{"compound": "β-Si3N4(0001) with 6.0 NH2 and 6.0 NH per nm²", "system": "N atom (in C7H14HfN3; bonded to 2 H, N and Hf; donating an H bond to N) of the adsorbed product of the step N-Hf(C5H5)(NMe2)2* + N2H4 → N-Hf(C5H5)(NMe2)(NHNH2)* + HNMe2 (earlier: HfCp(NMe2)3 binds at N-H and loses NMe2 as HNMe2), coverage 0.67 per nm²", "method": "HSE06 ΔSCF on r2SCAN+rVV10 geometries", "remark": "its lab check passed, but had no case like this; the product may have lower forms", "core-level N 1s binding energy (from the vacuum level of the adsorbate-free surface, calibrated to one measured line) [eV]": 404.69, "core-level N 1s binding-energy shift (relative to the substrate's own line) [eV]": 4.25}
{"compound": "dried amorphous SiO2, with strained, exposed Si and 1.4 free OH per nm²", "system": "N atom (in C2H6N; bonded to 2 C, and to Si of the surface) of reacted SiH(NMe2)3 (split into C4H13N2Si (on O) and C2H6N (on Si)), coverage 0.69 per nm²", "method": "r2SCAN ΔSCF on r2SCAN+rVV10 geometries", "remark": "its lab check passed, but had no case like this; one small patch, and a learned potential made the glass; the surface is metastable, as it has a lower form; other products may be lower", "core-level N 1s binding energy (from the vacuum level of the adsorbate-free surface, calibrated to one measured line) [eV]": 404.48}